DFT results

Task: estimate the r²SCAN + Landauer transport result for the Σ55 (756)[11-2] symmetric tilt grain boundary in bcc Mo (remark: this method missed its lab check; may not be converged).
Answer: specific resistance 0.787 fΩ m², average electron reflection coefficient 48.7 % and G/A (Landauer) 0.6190 ×10¹⁵ S/m²

Task: estimate the PBEsol + SOC + Landauer transport result for the N-terminated rock-salt TiN(111) / fcc Ir(111) junction (listed from the bottom up, matched at 13:16 surface cells, strained by up to 0.4%, each crystal's close-packed rows turned from the last one's by 14°) (remark: the same calculation in r2SCAN missed its lab check on sharp joins of pure metals; an idealized interface).
Answer: specific resistance 1.47 fΩ m², average electron reflection probability R from the lower TiN side 64.4 %, average electron reflection coefficient, incident from the top Ir 74.3 % and G/A (Landauer) 0.4711 ×10¹⁵ S/m²

Q: What does r²SCAN + Landauer transport give for the Al-rich 1/2[1 -1 1](1 0 0) APB in CsCl-type ScAl (remark: this method missed its lab check on pure metals' clean boundaries; without spin, though a magnetic state lies lower)?
A: The specific resistance is 2.20 fΩ m², the average electron reflection coefficient is 45.5 % and the G/A (Landauer) is 0.2066 ×10¹⁵ S/m².

Task: estimate the LAK + Landauer transport result for the (111) twin boundary in C54 TiSi2 (with a the shortest axis and c the longest) (remark: the same calculation in r2SCAN missed its lab check on pure metals' clean boundaries).
Answer: specific resistance 1.63 fΩ m², average electron reflection coefficient 51.1 % and G/A (Landauer) 0.3147 ×10¹⁵ S/m²

Q: What does LAK + Landauer transport give for the Σ75 (7-51)[11-2] symmetric tilt grain boundary in rock-salt TiC (remark: the same calculation in r2SCAN missed its lab check on pure metals' clean boundaries)?
A: The specific resistance is 6.65 fΩ m², the average electron reflection coefficient is 68.4 % and the G/A (Landauer) is 0.1028 ×10¹⁵ S/m².

Task: estimate the LAK + Landauer transport result for the Σ7 (111) twist grain boundary in fcc Ir (remark: the same calculation in r2SCAN missed its lab check).
Answer: specific resistance 0.512 fΩ m², average electron reflection coefficient 48.7 % and G/A (Landauer) 0.9524 ×10¹⁵ S/m²

Q: What does r²SCAN + Landauer transport give for the fcc Cu(111) / fcc Ir(111) interface (lowest-energy of 3 small configurations, bottom to top, 13:12 surface-cell matching, strain up to 1.7%, close-packed rows rotated 16° between crystals, ~25% of atoms randomly swapped between the two interface planes) (remark: this method missed its lab check on sharp joins of pure metals; the mixing is imposed, and needn't be stable)?
A: The specific resistance is 0.680 fΩ m², the ⟨R⟩ for electrons impinging from the bottom Cu lead is 35.0 %, the average electron reflection coefficient, incident from the top Ir is 63.1 % and the G/A (Landauer) is 0.7217 ×10¹⁵ S/m².

Q: What does PBEsol + Landauer transport give for the fcc Rh(111) / L12 Al3Sc(111) junction (listed bottom to top, common cell with 13:3 surface unit cells, peak strain 1.7%, successive crystals' close-packed directions rotated 16°) (remark: the same calculation in r2SCAN missed its lab check on sharp joins of pure metals; an idealized interface)?
A: The specific resistance is 1.27 fΩ m², the ⟨R⟩ for electrons impinging from the bottom Rh lead is 80.7 %, the R̄ (incident from the upper Al3Sc) is 24.6 % and the G/A (Landauer) is 0.4143 ×10¹⁵ S/m².